Task: estimate the GGA-PBEsol result for the (100) surface of monoclinic TiNb3Hf2C6 (C2/m) (14.3 Å thick film).
Answer: work function 3.65 eV

Task: estimate the r²SCAN result for the neutral Mg_{Bi} defect in a sheet of BiZnMg (simulation box of 24 atoms) (remark: doubtful).
Answer: work function 3.92 eV

Q: What does BEEF-vdW give for the (100) surface of tetragonal CuPd2Zr (I4/mmm) (7.9 Å thick film)?
A: The work function is 4.34 eV.

Q: What does LDA give for the (001) surface of orthorhombic CuZr2Si4 (Cmcm) (9.2 Å thick film)?
A: The work function is 4.65 eV.